[transition-state theory on rev-vdW-DF2//r²SCAN+rVV10] Cl-terminated Ge(001)-(2×1) except at the reaction site, reaction Si3H8(g) → Si2H5* + SiH3* (dissociative adsorption) at the two atoms of one dimer (bare Ge and bare Ge), lateral cell area of 2.56 nm² (remark: r2SCAN+rVV10 missed its lab check on barriers; one fragment hasn't reached its own site): log10 of the rate of crossing the barrier in s⁻¹ (from the gas at 1 Torr, per free site, 400 °C) = 2.1, log10 of the rate constant of crossing the barrier in s⁻¹ (from the adsorbed state, 300 °C) = 7.3, log10 of the rate constant of crossing the barrier in s⁻¹ (from the adsorbed state, 400 °C) = 8.0, log10 of the rate constant of crossing the barrier in s⁻¹ (from the adsorbed state, 500 °C) = 8.5
[transition-state theory on ωB97M-V//r²SCAN+rVV10] hydroxylated (101) surface of α-cristobalite SiO2, 4.9 OH nm⁻², all single silanols, reaction O-SiMe2(OMe)* + O3 → O-SiMe(OMe)(OOOMe)* (oxidant's insertion; following O-H* + SiMe2(OMe)2 → O-SiMe2(OMe)* + MeOH; the grafted Si is bonded to one O of the surface), lateral cell area of 1.63 nm² (remark: not checked against measurements; a lower path may exist; one determinant describes ozone poorly): log10 of the rate of crossing the barrier in s⁻¹ (from the gas at 1 Torr, per free site, 100 °C) = -13.8, log10 of the rate of crossing the barrier in s⁻¹ (from the gas at 1 Torr, per free site, 200 °C) = -10.5, log10 of the rate of crossing the barrier in s⁻¹ (from the gas at 1 Torr, per free site, 300 °C) = -8.3, log10 of the rate of crossing the barrier in s⁻¹ (from the gas at 1 Torr, per free site, 400 °C) = -6.7, log10 of the rate constant of crossing the barrier in s⁻¹ (from the adsorbed state, 100 °C) = -6.6, log10 of the rate constant of crossing the barrier in s⁻¹ (from the adsorbed state, 200 °C) = -2.7
[transition-state theory on RPBE//r²SCAN+rVV10] clean (110) surface of InAs, etch step CF3I(g) → CF3 (on 1 In) + I (on 1 As) (CF3I breaking its C-I bond), A = 1.57 nm² per surface cell (remark: not checked against measurements): log10 of the rate of crossing the barrier in s⁻¹ (from the gas at 1 Torr, per free site, 25 °C) = -15.9, log10 of the rate of crossing the barrier in s⁻¹ (from the gas at 1 Torr, per free site, 250 °C) = -8.4, log10 of the rate of crossing the barrier in s⁻¹ (from the gas at 1 Torr, per free site, 600 °C) = -4.2
[transition-state theory on r²SCAN+rVV10] Si(100)-(2×1), with one H on each dimer atom, reaction Si-H* + PCl3 → Si-PCl2* + HCl (ligand exchange on a hydrogen-ended surface), 1.18 nm² cell (remark: not checked against measurements; a lower path may exist): log10 of the rate of crossing the barrier in s⁻¹ (from the gas at 1 Torr, per free site, 100 °C) = -19.2, log10 of the rate of crossing the barrier in s⁻¹ (from the gas at 1 Torr, per free site, 200 °C) = -14.7, log10 of the rate of crossing the barrier in s⁻¹ (from the gas at 1 Torr, per free site, 300 °C) = -11.8, log10 of the rate of crossing the barrier in s⁻¹ (from the gas at 1 Torr, per free site, 400 °C) = -9.7, log10 of the rate constant of crossing the barrier in s⁻¹ (from the adsorbed state, 100 °C) = -11.7, log10 of the rate constant of crossing the barrier in s⁻¹ (from the adsorbed state, 200 °C) = -6.5
[transition-state theory on RPBE//r²SCAN+rVV10] H/InN(000-1), reaction GaCH3(g) + H* → GaH(CH3)* (insertion in a surface bond) at a surface N atom, H-covered to 0.75 monolayer, 1.30 nm² periodic surface cell (remark: not checked against measurements): log10 of the rate of crossing the barrier in s⁻¹ (from the gas at 1 Torr, per free site, 400 °C) = -0.5, log10 of the rate of crossing the barrier in s⁻¹ (from the gas at 1 Torr, per free site, 550 °C) = 0.1, log10 of the rate of crossing the barrier in s⁻¹ (from the gas at 1 Torr, per free site, 700 °C) = 0.5, log10 of the rate constant of crossing the barrier in s⁻¹ (from the adsorbed state, 400 °C) = 5.6, log10 of the rate constant of crossing the barrier in s⁻¹ (from the adsorbed state, 550 °C) = 7.0, log10 of the rate constant of crossing the barrier in s⁻¹ (from the adsorbed state, 700 °C) = 8.0
[transition-state theory on r²SCAN+rVV10] hydrogen-covered AlN(000-1), reaction GaCl(g) + H* → GaHCl* (insertion in a surface bond) at a surface N atom, one top atom in four left bare, the rest capped with H, 1.00 nm² cell (remark: not checked against measurements): log10 of the rate of crossing the barrier in s⁻¹ (from the gas at 1 Torr, per free site, 1100 °C) = 2.0, log10 of the rate of crossing the barrier in s⁻¹ (from the gas at 1 Torr, per free site, 1350 °C) = 2.2, log10 of the rate of crossing the barrier in s⁻¹ (from the gas at 1 Torr, per free site, 1600 °C) = 2.4, log10 of the rate constant of crossing the barrier in s⁻¹ (from the adsorbed state, 1100 °C) = 7.0, log10 of the rate constant of crossing the barrier in s⁻¹ (from the adsorbed state, 1350 °C) = 7.9, log10 of the rate constant of crossing the barrier in s⁻¹ (from the adsorbed state, 1600 °C) = 8.6
[transition-state theory on RPBE//r²SCAN+rVV10] β-Si3N4(0001) with 6.0 NH2 and 6.0 NH per nm², reaction N-SiH2(NHtBu)* + NH2 → N-SiH2(NH2)* + NHtBu (ligand's substitution by a radical; following N-H* + SiH2(NHtBu)2 → N-SiH2(NHtBu)* + tBuNH2; the grafted Si is bonded to one NH of the surface), 1.50 nm² cell (remark: not checked against measurements; a barrierless path may exist): log10 of the rate of crossing the barrier in s⁻¹ (from the gas at 1 Torr, per free site, 100 °C) = -1.3, log10 of the rate of crossing the barrier in s⁻¹ (from the gas at 1 Torr, per free site, 200 °C) = -0.6, log10 of the rate of crossing the barrier in s⁻¹ (from the gas at 1 Torr, per free site, 300 °C) = -0.1, log10 of the rate of crossing the barrier in s⁻¹ (from the gas at 1 Torr, per free site, 400 °C) = 0.3
[transition-state theory on RPBE//r²SCAN+rVV10] hydroxylated α-Al2O3(0001) with 15.3 bridging OH/nm², reaction O-AlH2(NEtMe2)* + H2O → O-AlH(OH)(NEtMe2)* + H2 (co-reactant's ligand exchange; following O-H* + AlH3(NEtMe2) → O-AlH2(NEtMe2)* + H2; the grafted Al is bonded to one O and one OH of the surface), lateral cell area of 1.37 nm² (remark: r2SCAN+rVV10 missed its lab check on barriers; other bonds change too): log10 of the rate of crossing the barrier in s⁻¹ (from the gas at 1 Torr, per free site, 100 °C) = -1.6, log10 of the rate of crossing the barrier in s⁻¹ (from the gas at 1 Torr, per free site, 200 °C) = -0.7, log10 of the rate of crossing the barrier in s⁻¹ (from the gas at 1 Torr, per free site, 300 °C) = 0.0, log10 of the rate of crossing the barrier in s⁻¹ (from the gas at 1 Torr, per free site, 400 °C) = 0.5, log10 of the rate constant of crossing the barrier in s⁻¹ (from the adsorbed state, 100 °C) = 6.8
[transition-state theory on ωB97M-V//r²SCAN+rVV10] pristine rutile SnO2(110), ligand transfer O* + CF4 → O-CF3* + F*, which hands F to a top Sn atom (originally bonded to 5 O), A = 1.29 nm² per surface cell (remark: not checked against measurements; sensitive to the slab's thickness): log10 of the rate of crossing the barrier in s⁻¹ (from the gas at 1 Torr, per free site, 150 °C) = -16.4, log10 of the rate of crossing the barrier in s⁻¹ (from the gas at 1 Torr, per free site, 250 °C) = -12.8, log10 of the rate of crossing the barrier in s⁻¹ (from the gas at 1 Torr, per free site, 350 °C) = -10.3, log10 of the rate constant of crossing the barrier in s⁻¹ (from the adsorbed state, 150 °C) = -11.3, log10 of the rate constant of crossing the barrier in s⁻¹ (from the adsorbed state, 250 °C) = -6.8, log10 of the rate constant of crossing the barrier in s⁻¹ (from the adsorbed state, 350 °C) = -3.7
[transition-state theory on HSE06-D3(BJ)//r²SCAN+rVV10 with a ωB97M-V cluster correction] (2×1) Si0.5Ge0.5(100) with one chlorine atom chemisorbed on each atom of the surface dimers, etch step H(g) → H (on the site's neighbour Si), with the surface's Si-Si parted (the first reaction of H• near the Ge-Si back bond of (*Ge)(*Si)(*SiCl)GeCl), near the site: one Si that starts bonded to Si at 2.35, Si at 2.37, Si at 2.38 and Ge at 2.41 Å, 1.22 nm² cell (remark: r2SCAN+rVV10 missed its lab check on barriers; another bond may react more easily; one random arrangement of the alloy; semilocal DFT tends to lower or remove radicals' barriers; the saddle may be that of another motion): log10 of the rate of crossing the barrier in s⁻¹ (from the gas at 1 Torr, per free site, 25 °C) = 3.7, log10 of the rate of crossing the barrier in s⁻¹ (from the gas at 1 Torr, per free site, 250 °C) = 4.4, log10 of the rate of crossing the barrier in s⁻¹ (from the gas at 1 Torr, per free site, 600 °C) = 4.8
[transition-state theory on rev-vdW-DF2//r²SCAN+rVV10] bare MgO(100) slab, etch step SOCl2(g) → Cl (on 1 Mg) + SOCl (on 2 Mg and 1 O), with the surface's Mg-O parted (SOCl2 breaking its S-Cl bond), 1.41 nm² slab model (remark: not checked against measurements; a lower path may exist): log10 of the rate of crossing the barrier in s⁻¹ (from the gas at 1 Torr, per free site, 25 °C) = -1.2, log10 of the rate of crossing the barrier in s⁻¹ (from the gas at 1 Torr, per free site, 250 °C) = -0.5, log10 of the rate of crossing the barrier in s⁻¹ (from the gas at 1 Torr, per free site, 600 °C) = 0.0, log10 of the rate constant of crossing the barrier in s⁻¹ (from the adsorbed state, 25 °C) = 0.4, log10 of the rate constant of crossing the barrier in s⁻¹ (from the adsorbed state, 250 °C) = 5.5, log10 of the rate constant of crossing the barrier in s⁻¹ (from the adsorbed state, 600 °C) = 8.2
[transition-state theory on RPBE//r²SCAN+rVV10] HfO2(-111) (monoclinic, fluorinated surface, 18.3 F/nm²), ligand transfer F* + SiH4 → H* + SiH3F, which hands H to a top Hf atom (originally bonded to 5 F and 3 O), A = 1.31 nm² per surface cell (remark: r2SCAN+rVV10 missed its lab check on barriers; the starting site has a lower form; the surface is metastable, as it has a lower form): log10 of the rate of crossing the barrier in s⁻¹ (from the gas at 1 Torr, per free site, 150 °C) = -16.5, log10 of the rate of crossing the barrier in s⁻¹ (from the gas at 1 Torr, per free site, 250 °C) = -12.9, log10 of the rate of crossing the barrier in s⁻¹ (from the gas at 1 Torr, per free site, 350 °C) = -10.5
[transition-state theory on rev-vdW-DF2//r²SCAN+rVV10] pristine monoclinic WO3(001), etch step SF4(g) → F (on 1 W) + SF3 (on 1 O) (SF4 breaking its S-F bond), A = 1.08 nm² per surface cell (remark: not checked against measurements; a higher saddle may lie on the way): log10 of the rate of crossing the barrier in s⁻¹ (from the gas at 1 Torr, per free site, 25 °C) = -8.1, log10 of the rate of crossing the barrier in s⁻¹ (from the gas at 1 Torr, per free site, 250 °C) = -4.6, log10 of the rate of crossing the barrier in s⁻¹ (from the gas at 1 Torr, per free site, 600 °C) = -2.5, log10 of the rate constant of crossing the barrier in s⁻¹ (from the adsorbed state, 25 °C) = -7.9, log10 of the rate constant of crossing the barrier in s⁻¹ (from the adsorbed state, 250 °C) = 0.7, log10 of the rate constant of crossing the barrier in s⁻¹ (from the adsorbed state, 600 °C) = 5.3
[transition-state theory on r²SCAN+rVV10] otherwise H-passivated C(110) diamond surface, reaction H(g) + F* → HF(g) (abstraction by a radical) at a surface C atom, adjacent C-H group, surface supercell of 1.07 nm² (remark: this method missed its lab check on barriers): log10 of the rate of crossing the barrier in s⁻¹ (from the gas at 1 Torr, per free site, 700 °C) = 2.7, log10 of the rate of crossing the barrier in s⁻¹ (from the gas at 1 Torr, per free site, 900 °C) = 3.3, log10 of the rate of crossing the barrier in s⁻¹ (from the gas at 1 Torr, per free site, 1100 °C) = 3.7
[transition-state theory on HSE06-D3(BJ)//r²SCAN+rVV10 with a ωB97M-V cluster correction] 4H-SiC(000-1), with one H on each top C atom, etch step (*Si)3CH + HCl(g) → (*Si)3CCl + H2(g) (HCl replacing H), 0.98 nm² cell (remark: r2SCAN+rVV10 missed its lab check on barriers; on the hexagonally stacked one of this polytype's two terraces): log10 of the rate of crossing the barrier in s⁻¹ (from the gas at 1 Torr, per free site, 25 °C) = -58.9, log10 of the rate of crossing the barrier in s⁻¹ (from the gas at 1 Torr, per free site, 250 °C) = -31.8, log10 of the rate of crossing the barrier in s⁻¹ (from the gas at 1 Torr, per free site, 600 °C) = -17.1, log10 of the rate constant of crossing the barrier in s⁻¹ (from the adsorbed state, 25 °C) = -53.1, log10 of the rate constant of crossing the barrier in s⁻¹ (from the adsorbed state, 250 °C) = -24.9
[transition-state theory on rev-vdW-DF2//r²SCAN+rVV10] hydroxylated anatase TiO2(001), with 4.7 terminal OH per nm², reaction OH* + MeOH → OMe* + H2O (surface group's replacement), 1.28 nm² cell (remark: not checked against measurements; the products lie above the transition state): log10 of the rate of crossing the barrier in s⁻¹ (from the gas at 1 Torr, per free site, 100 °C) = 4.7, log10 of the rate of crossing the barrier in s⁻¹ (from the gas at 1 Torr, per free site, 200 °C) = 4.0, log10 of the rate of crossing the barrier in s⁻¹ (from the gas at 1 Torr, per free site, 300 °C) = 3.6, log10 of the rate of crossing the barrier in s⁻¹ (from the gas at 1 Torr, per free site, 400 °C) = 3.3, log10 of the rate constant of crossing the barrier in s⁻¹ (from the adsorbed state, 100 °C) = 6.5, log10 of the rate constant of crossing the barrier in s⁻¹ (from the adsorbed state, 200 °C) = 7.8
[transition-state theory on ωB97M-V//r²SCAN+rVV10] β-ZrF4(100), ligand transfer F* + Ga(CH3)3 → CH3* + GaF(CH3)2, which hands CH3 to a top Zr atom (originally bonded to 6 F), 1.54 nm² cell (remark: r2SCAN+rVV10 missed its lab check on barriers; a higher saddle may lie on the way; a lower path may exist; the products lie above the transition state): log10 of the rate of crossing the barrier in s⁻¹ (from the gas at 1 Torr, per free site, 350 °C) = 4.0, log10 of the rate constant of crossing the barrier in s⁻¹ (from the adsorbed state, 150 °C) = 10.9, log10 of the rate constant of crossing the barrier in s⁻¹ (from the adsorbed state, 250 °C) = 11.1, log10 of the rate constant of crossing the barrier in s⁻¹ (from the adsorbed state, 350 °C) = 11.3
[transition-state theory on RPBE//r²SCAN+rVV10] clean (110) face of GaAs, reaction H2O(g) → OH* + H* (dissociative adsorption; OH goes to the Ga atom and H to the As atom) at two top atoms that face each other across a trough (bare Ga and bare As), lateral cell area of 1.35 nm² (remark: r2SCAN+rVV10 missed its lab check on barriers): log10 of the rate of crossing the barrier in s⁻¹ (from the gas at 1 Torr, per free site, 400 °C) = -0.9, log10 of the rate of crossing the barrier in s⁻¹ (from the gas at 1 Torr, per free site, 550 °C) = -0.3, log10 of the rate of crossing the barrier in s⁻¹ (from the gas at 1 Torr, per free site, 700 °C) = 0.2, log10 of the rate constant of crossing the barrier in s⁻¹ (from the adsorbed state, 400 °C) = 7.1, log10 of the rate constant of crossing the barrier in s⁻¹ (from the adsorbed state, 550 °C) = 8.2, log10 of the rate constant of crossing the barrier in s⁻¹ (from the adsorbed state, 700 °C) = 8.9
[transition-state theory on r²SCAN+rVV10] hydroxylated bixbyite In2O3(111), with 3.4 bridging OH per nm², reaction O-Sn(tBu)(NMe2)2* + H2O → O-Sn(tBu)(NMe2)(OH)* + HNMe2 (co-reactant's ligand exchange; following O-H* + Sn(tBu)(NMe2)3 → O-Sn(tBu)(NMe2)2* + HNMe2; the grafted Sn is bonded to one O of the surface), 1.78 nm² cell (remark: this method missed its lab check on barriers; a higher saddle may lie on the way): log10 of the rate of crossing the barrier in s⁻¹ (from the gas at 1 Torr, per free site, 100 °C) = -1.6, log10 of the rate of crossing the barrier in s⁻¹ (from the gas at 1 Torr, per free site, 200 °C) = -0.9, log10 of the rate of crossing the barrier in s⁻¹ (from the gas at 1 Torr, per free site, 300 °C) = -0.3, log10 of the rate of crossing the barrier in s⁻¹ (from the gas at 1 Torr, per free site, 400 °C) = 0.1, log10 of the rate constant of crossing the barrier in s⁻¹ (from the adsorbed state, 100 °C) = -1.6, log10 of the rate constant of crossing the barrier in s⁻¹ (from the adsorbed state, 200 °C) = 1.4
[transition-state theory on r²SCAN+rVV10] otherwise clean GaN(10-10) slab with a single Mg atom in the nearest like top site that has no bond to the site, reaction NH3(g) + CH3* → NH2* + CH4(g) (exchange with a surface group; the molecule's H atom bonds to the surface group's C atom, and the rest of the molecule stays on the surface) at a surface Ga atom, adjacent N-H group, surface supercell of 1.32 nm² (remark: not checked against measurements): log10 of the rate of crossing the barrier in s⁻¹ (from the gas at 1 Torr, per free site, 700 °C) = 2.2, log10 of the rate of crossing the barrier in s⁻¹ (from the gas at 1 Torr, per free site, 900 °C) = 2.3, log10 of the rate of crossing the barrier in s⁻¹ (from the gas at 1 Torr, per free site, 1100 °C) = 2.3, log10 of the rate constant of crossing the barrier in s⁻¹ (from the adsorbed state, 700 °C) = 5.6, log10 of the rate constant of crossing the barrier in s⁻¹ (from the adsorbed state, 900 °C) = 6.9, log10 of the rate constant of crossing the barrier in s⁻¹ (from the adsorbed state, 1100 °C) = 7.8